Calculated properties

r2SCAN gives NaAu3TiTe4 (P-43m) a density of 7.137 g/cm³, a mean distance to the nearest neighbour of 2.720 Å, a lattice constant a of 6.485 Å and a mean distance from the Ti site to its 4 nearest neighbours of 2.647 Å. r2SCAN gives tetragonal Ga2BP3 (I-4m2) an electron effective mass of 0.34 electron masses.